Simulation summary

We ran r2SCAN meta-GGA on a near-interface Al dangling bond back-bonded to three N for Si$_3$N$_4$ on polar Al$_{0.25}$Ga$_{0.75}$N faces (within Al$_{0.25}$Ga$_{0.75}$N at 0.7 Å from interface 1, formed by Si$_3$N$_4$ and the metal-polar (0001) surface of Al$_{0.25}$Ga$_{0.75}$N) (remark: one site in one model; the same calculation in HSE06 failed its lab check on Si and SiC) and found that its effective correlation energy U (charge 0) is 0.89 eV.